Zn2Ga3Al3 (#71) was studied in DFT (r2SCAN) (remark: doubtful), where its electronic density of states near the Fermi level (within about 0.2 eV) equals 0.308 states/eV per atom.